DFT results

At the TPSS level, RuCoSi2 [P4/mmm] shows a density of states N(E) averaged over approximately EF ± 0.2 eV of 0.441 states/eV per atom and a mean Fermi velocity ⟨vF⟩ of 3.972 10⁵ m/s.
At the DFT (PBEsol) level, HfZr2TiO8 [Pm] (-1.5% equibiaxial strain in (100)) shows a mean atomic volume of 10.9 Å3/atom.
According to Tersoff (force field), ordered Ge0.0625Si0.9375 [P3m1] (strained +3.6% in shear between [0001] and [11-20]) has an energy difference ΔE with respect to the unstrained lattice of 3.748 meV per atom and a shear stress τ of 1.649 GPa.
According to PET-OMat-S (machine-learned potential), Na3MoI6 [Fm-3m] (at 15 GPa) has a mean atomic volume of 27.9 Å3/atom.
According to Stillinger-Weber (force field), ordered ZnSe0.5Te0.5 [P3m1] (remark: without LO-TO splitting) has a top zone-centre optical mode of 314 cm-1.
At the DFT (r2SCAN) level, a 2D form of GaS (gallium monosulfide) (biaxial in-plane strain ε = +3%) shows an E_vac − E_CBM of 4.17 eV.
At the DFT (PBE) level, AuBiNb2O6 [Pmm2] (remark: doubtful: it includes the strain energy of another functional's geometry) shows a ΔEf of -1.85 eV per atom.
At the DFT (PBE) level, TaVSe5 [I4mm] shows a density of 3.923 g/cm^3, an average nearest-neighbour interatomic distance of 2.378 angstrom, a lattice constant a of 6.669 angstrom, a lattice parameter c of 11.93 angstrom and an average of the 2 shortest interatomic distances from the Se site of 2.423 angstrom.
At the WC level, La2FeNiGa4 [Amm2] shows a theoretical band gap of 0.00 eV.
At the PBE0@PBE level, SrZrO3 (strontium zirconium oxide) [Amm2] shows a theoretical band gap of 6.01 eV.
At the DFT (r2SCAN) level, BaCaTi2O6 [Amm2] shows a ΔEf of -3.40 eV per atom.
At the DFT-LDA level, OsPb [P213] shows a polycrystalline longitudinal sound velocity of 3.376 km s⁻¹, a vt (polycrystal) of 1.238 km s⁻¹ and a Debye temperature derived from elastic moduli of 158.3 K.
At the r2SCAN+rVV10 level, ZrTiS3Se [P3m1] (strained +3.6% in shear between [1-100] and [0001]) shows a theoretical minimum direct band gap of 0.431 eV.
According to MACE-MPA-0 (machine-learned potential), FePdB2 [I-4m2] has a bulk modulus B0 of 221 GPa.
According to PET-OMAD-S (machine-learned potential), TaW4CN4 [P-6m2] (+3% equibiaxial strain in (0001)) has a mean atomic volume of 10.6 Å3/atom.
At the PET-OMAD-S (machine-learned potential) level, Mg2Cd2P2BrCl [C2] (remark: without LO-TO splitting) shows a top zone-centre optical mode of 377 cm-1.
According to DFT (r2SCAN), CoAgAl2 [P4/mmm] has a net spin moment of 0.15 μ_B/atom.
At the DFT-LDA level, Ge3SiO8 [R-3] (+2.4% biaxial strain in the (0001) plane) shows a theoretical minimum direct band gap of 1.172 eV.
According to DFT (PBEsol), Mg4VN4 [P-43m] (-2.4% equibiaxial strain in (110)) has a mean atomic volume of 11.7 Å3/atom.
According to PW91, W2GeSiO8 [Pmmm] has a density of states N(E) averaged over approximately EF ± 0.4 eV of 0.325 states/eV per atom.
According to DFT (PBEsol), a sheet of Zn2PCl (on the lattice of Zn2PBr) (remark: doubtful) has an E_vac − E_VBM of 4.26 eV.
According to HSE03, IrCoSi2 [P21] (-0.5% equibiaxial strain in (001)) has a theoretical band gap of 0.00 eV.
According to PET-OMat-S (machine-learned potential), CoPd2Au2Cu [Pm] has a ΔEf of 0.05 eV per atom.
At the AM05 level, Li7TaO6 [R3] shows a mean atomic volume of 9.3 Å3/atom.